Calculations on the Mg–F complex (Mg<sub>Si</sub>–F<sub>O</sub>) in α-quartz silicon dioxide (charge 0, spin 1/2, about C1 symmetry, nucleus: Mg with 3 O at 1.82 to 1.99 Å and 1 F at 1.95 Å, part of the defect, 1.99 Å from the atom with the most spin) with DFT-HSE06 (remark: HSE06, which gave the structure, may spread the hole too far) yield a C<sub>Q</sub>(²⁵Mg) of -24.3 MHz, an EFG asymmetry parameter η of 0.51, an atomic spin population (Voronoi partitioning) of -0.005 electrons, an integrated s spin density inside the atomic PAW sphere of -0.001 electrons, a PAW-sphere p spin population of the atom of -0.002 electrons and a d contribution to the site's PAW-sphere spin magnetisation of -0.001 electrons.

Calculations on Mg substituting for Si (Mg<sub>Si</sub>) in 4H-silicon carbide (4H polytype, charge 0, spin 1, on the quasi-cubic site of Si, about Cs symmetry, nucleus: Mg with 4 C at 2.06 to 2.15 Å, part of the defect, 2.15 Å from the atom with the most spin) with PBEsol on HSE06 geometries yield a C<sub>Q</sub>(²⁵Mg) of -10.3 MHz and an atomic spin population (Voronoi partitioning) of 0.083 electrons.